Simulation summary

We ran rev-vdW-DF2 on the reaction Ni(iPr-dad)2(g) + Al(CH3)3(g) → NiAl(s) + 4 CH3CH(CH3)NCH2(g) + 2/3 CH3CCH(g) + 1/2 C2H4(g) + 1/6 H2(g) (iPr-dad: 1,4-diisopropyl-1,4-diazabutadiene) (remark: this method missed its lab check, putting depositions too far uphill) and found that its reaction energy (electronic) is 2.01 eV, its Gibbs reaction energy at 200 °C, all gases at 1 bar each is -0.84 eV, its Gibbs reaction energy at 300 °C, all gases at 1 bar each is -1.39 eV and its Gibbs reaction energy at 400 °C, all gases at 1 bar each is -1.93 eV. When the reaction Co(tmeda)Cl2(g) + 1/2 (CH3)3CNH2(g) → Co(s) + 5/6 tmeda(g) + 1/2 CH3C(CH2)NH2(g) + 7/12 C2H4(g) + 1/3 HCN(g) + 2 HCl(g) (tmeda: tetramethylethylenediamine) is calculated with optB88-vdW//rev-vdW-DF2 (remark: this method missed its lab check, putting depositions too far uphill), the reaction energy (electronic) is 2.63 eV, the Gibbs reaction energy at 200 °C, all gases at 1 bar each is 0.30 eV, the Gibbs reaction energy at 300 °C, all gases at 1 bar each is -0.10 eV and the Gibbs reaction energy at 400 °C, all gases at 1 bar each is -0.51 eV. When the reaction MoH2Cp2(g) + 26/3 O3(g) → Mo(s) + 10 CO2(g) + 6 H2O(g) is calculated with r2SCAN+rVV10//rev-vdW-DF2 (remark: this method missed its lab check, putting depositions too far uphill), the reaction energy (electronic) is -70.15 eV, the Gibbs reaction energy at 200 °C, all gases at 1 bar each is -73.84 eV, the Gibbs reaction energy at 300 °C, all gases at 1 bar each is -74.72 eV and the Gibbs reaction energy at 400 °C, all gases at 1 bar each is -75.60 eV. When the reaction ScCp2Cl(g) + 5 Al(CH3)3(g) + 1/2 H2(g) → Al3Sc(s) + AlCp(g) + AlCl(g) + CpH(g) + 15 CH3(g) is calculated with RPBE//rev-vdW-DF2 (remark: this method missed its lab check, putting depositions too far uphill), the reaction energy (electronic) is 28.20 eV, the Gibbs reaction energy at 200 °C, all gases at 1 bar each is 19.57 eV, the Gibbs reaction energy at 300 °C, all gases at 1 bar each is 18.04 eV and the Gibbs reaction energy at 400 °C, all gases at 1 bar each is 16.54 eV. When the reaction Co(Me-amd)2(g) + 2 SiH3N(CH3)2(g) → CoSi2(s) + 2 CH3CHNCH3(g) + 2 CH3NCH2(g) + 2 HCN(g) + 5 H2(g) (Me-amd: N,N'-dimethylacetamidinate) is calculated with RPBE//rev-vdW-DF2 (remark: this method missed its lab check, putting depositions too far uphill), the reaction energy (electronic) is 2.89 eV, the Gibbs reaction energy at 200 °C, all gases at 1 bar each is -3.02 eV, the Gibbs reaction energy at 300 °C, all gases at 1 bar each is -4.05 eV and the Gibbs reaction energy at 400 °C, all gases at 1 bar each is -5.09 eV. We ran r2SCAN+rVV10//rev-vdW-DF2 on the reaction Ru(chd)(CO)3(g) + 2 O2(g) → Ru(s) + C6H6(g) + 3 CO2(g) + H2O(g) (chd: 1,3-cyclohexadiene) (remark: this method missed its lab check, putting depositions too far uphill) and found that its reaction energy (electronic) is -9.28 eV, its Gibbs reaction energy at 200 °C, all gases at 1 bar each is -10.35 eV, its Gibbs reaction energy at 300 °C, all gases at 1 bar each is -10.57 eV and its Gibbs reaction energy at 400 °C, all gases at 1 bar each is -10.80 eV. We ran r2SCAN+rVV10//rev-vdW-DF2 on the reaction 6 HfN(s) + (CH3)2NNH2(g) → 2 Hf3N4(s) + 2 CH4(g) (remark: not checked against measurements) and found that its reaction energy (electronic) is -4.45 eV, its Gibbs reaction energy at 200 °C, all gases at 1 bar each is -5.06 eV, its Gibbs reaction energy at 300 °C, all gases at 1 bar each is -5.15 eV and its Gibbs reaction energy at 400 °C, all gases at 1 bar each is -5.24 eV. When the reaction Rh(MeCp)(chd)(g) + 3 N2H4(g) → Rh(s) + C6H6(g) + 6 HCN(g) + 15/2 H2(g) (chd: 1,3-cyclohexadiene) is calculated with RPBE//rev-vdW-DF2 (remark: this method missed its lab check, putting depositions too far uphill), the reaction energy (electronic) is 5.57 eV, the Gibbs reaction energy at 200 °C, all gases at 1 bar each is -3.48 eV, the Gibbs reaction energy at 300 °C, all gases at 1 bar each is -4.95 eV and the Gibbs reaction energy at 400 °C, all gases at 1 bar each is -6.43 eV. We ran RPBE//rev-vdW-DF2 on the reaction 5 Mo(CO)6(g) + Si3H8(g) → Mo5Si3(s) + 30 CO(g) + 4 H2(g) (remark: this method missed its lab check, putting depositions too far uphill) and found that its reaction energy (electronic) is 19.45 eV, its Gibbs reaction energy at 200 °C, all gases at 1 bar each is -0.77 eV, its Gibbs reaction energy at 300 °C, all gases at 1 bar each is -4.61 eV and its Gibbs reaction energy at 400 °C, all gases at 1 bar each is -8.39 eV. We ran rev-vdW-DF2 on the deposition of ZrSi2(s) from ZrCl4(g) and 2 Si2H6(g), releasing 2 SiCl2(g) and 6 H2(g) (remark: this method missed its lab check, putting depositions too far uphill) and found that its reaction energy (electronic) is 2.45 eV, its Gibbs reaction energy at 200 °C, all gases at 1 bar each is -0.49 eV, its Gibbs reaction energy at 300 °C, all gases at 1 bar each is -1.04 eV and its Gibbs reaction energy at 400 °C, all gases at 1 bar each is -1.59 eV. We ran rev-vdW-DF2 on the reaction Cu(acac)2(g) + SiH4(g) → Cu(s) + SiH3OC(CH3)(CHC(CH3)(O))(g) + CH3CHCH2(g) + 1/2 C2H4(g) + CO2(g) (acac: acetylacetonate) (remark: this method missed its lab check, putting depositions too far uphill) and found that its reaction energy (electronic) is -0.72 eV, its Gibbs reaction energy at 200 °C, all gases at 1 bar each is -1.92 eV, its Gibbs reaction energy at 300 °C, all gases at 1 bar each is -2.17 eV and its Gibbs reaction energy at 400 °C, all gases at 1 bar each is -2.41 eV. When the reaction 11/4 Hf(N(CH3)2)4(g) + 1/2 Si2Cl6(g) → Hf2Si(s) + 3/4 HfCl4(g) + 11 CH3NCH2(g) + 11/2 H2(g) is calculated with optB88-vdW//rev-vdW-DF2 (remark: this method missed its lab check, putting depositions too far uphill), the reaction energy (electronic) is 14.64 eV, the Gibbs reaction energy at 200 °C, all gases at 1 bar each is 3.38 eV, the Gibbs reaction energy at 300 °C, all gases at 1 bar each is 1.42 eV and the Gibbs reaction energy at 400 °C, all gases at 1 bar each is -0.54 eV.